First-principles data

| compound | symmetry | theory | result |
|---|---|---|---|
| orthorhombic Be$_{11}$CuSe$_{12}$ | Fdd2, no. 43 | r2SCANh | volume 20 Å³ per atom |
| tetragonal TlCsTe$_2$ | I4/mcm, no. 140 | r2SCAN+rVV10 | calculated smallest valence-to-conduction band separation at the same k-point 1.01 eV |